K3Pr(PO4)2 [No. 11] by DFT (r2SCAN) => number of 3p electrons per potassium atom in filled states 6.0, potassium 3p band centre (filled states only, valence band top at zero) -11.50 eV, number of 5d electrons per praseodymium atom in filled states 1.2, praseodymium 5d band centre (filled states only, valence band top at zero) -3.35 eV, number of 3p electrons per phosphorus atom in filled states 1.1, phosphorus 3p band centre (filled states only, valence band top at zero) -4.75 eV
Ta5MoMn4 [No. 123] by DFT (r2SCAN) => volume-normalized absorption cross section of a small nanosphere in water (400–700 nm) 7.7 μm²/μm³, volume-normalized absorption cross section of a small nanosphere in water (700–1350 nm) 3.1 μm²/μm³
Na4(AsO4)(OH) [No. 62] by DFT (r2SCAN) => effective hole mass parallel to a 18 m₀, m*_h,b 22 m₀
BaMo6Te8 [No. 148] by r2SCAN+rVV10 => mean imaginary dielectric constant ε₂ due to interband transitions at wavelengths of 800 to 2500 nm 6.9
NaNbO3 [Pna21] by r2SCAN + spin-orbit coupling => E_g (r2SCAN+SOC) 2.92 eV; vs measured: NaNbO3 (orthorhombic perovskite, Pbcm): band gap 3.45 eV
Li3Ni(PO4)2 [No. 12] by r2SCAN+U => saturation magnetization 0.088 T, spin polarization of the density of states at the Fermi level 96 %
SrCuSn [No. 187] by DFT (r2SCAN) => N(E_F) with SOC 0.41 per eV per atom
LaTiPt2Al [No. 119] by DFT (r2SCAN) => density of states at the Fermi level 0.94 per eV per atom
RbNaTeBr6 [P312] by r2SCAN+rVV10 => average volume per atom 37.0 Å³ per atom
Fr2NaMo3F12 [R-3m] by r2SCAN+U => hole eff. mass (ab plane) 4.9 m₀, hole eff. mass (c direction) 46 m₀
Ba2ScMoO6 [No. 139] by r2SCAN+U => formation energy -3.12 eV/atom
Na3RhPu3S8 [No. 166] by DFT (r2SCAN) => N(E_F) with SOC 0.59 per eV per atom
Rb3KCd2H8 [P-3m1] by DFT (r2SCAN) => formation energy -0.22 eV/atom
NiAu2Zn4 [No. 139] by DFT (r2SCAN) => mean imaginary dielectric constant ε₂ due to interband transitions at wavelengths of 800 to 2500 nm 23
BaAg2InGe [Imm2] by DFT (r2SCAN) => mean imaginary dielectric constant ε₂ due to interband transitions at wavelengths of 800 to 2500 nm 17
ScZr2Ni4Ge4 [Immm] by DFT (r2SCAN) => unscreened free-electron (Drude) plasma energy 2.30 eV, minimum Drude plasma frequency over polarization directions 1.55 eV, first (lowest) plasmon energy 17.26 eV, solar absorptance of an opaque sample 49 %, VLT (10 nm film) 23 %, bandwidth of hyperbolic dispersion 0.00 eV